DFT results

pyrite-type palladium diselenide by PBEsol => near-Fermi-level density of states (DOS, window half-width ≈ 0.4 eV) 0.591 states/eV per atom
SnLiCsCl6 (P312) by MACE-MPA-0+D3(BJ) (machine-learned potential) (remark: without LO-TO splitting) => top zone-centre optical mode 317 1/cm
vanadium dioxide (P-1) by PBEsol => near-Fermi-level density of states (DOS, window half-width ≈ 0.4 eV) 0.450 states/eV per atom, spin polarisation in the vicinity of the Fermi level 79.62 %, largest single-site spin moment (m_max) 1.242 Bohr magnetons
AlTiLa3S7 (P63), Se_S (site 3 of 3), 1 in 14 by HSE06 (remark: doubtful: the cells may be in different spin or electronic states, so their differences needn't come from the stated change) => substitution energy 0.16 eV